Computed values

Compound & Symmetry & Case & Theory & Substitution energy [eV] \\
\hline
ordered PtS0.4Se0.6Te & P3m1 & P_Te center (site 4 of 5), substitution level 1/15 & r²SCAN+D3(BJ) & 0.3 \\